DFT results

We ran DFT-HSE06 on an O vacancy near the interface of orthorhombic Hf0.5Zr0.5O2(100) on amorphous SiO2 (3.0 Å into the orthorhombic Hf0.5Zr0.5O2 from interface 2, at a site bonded to 2 Hf + 1 Zr) (remark: one site in one model; this method missed its lab check) and found that its vertical level above valence band of orthorhombic Hf0.5Zr0.5O2 (charge +2 to +1) is 5.29 eV, its relaxation energy after the vertical transition (charge +2 to +1) is 1.07 eV, its vertical level above valence band of orthorhombic Hf0.5Zr0.5O2 (charge +1 to +2) is 2.95 eV, its relaxation energy after the vertical transition (charge +1 to +2) is 1.27 eV and its mass-weighted displacement ΔQ between the charge states (+2/+1) is 4.0 amu^½ Å.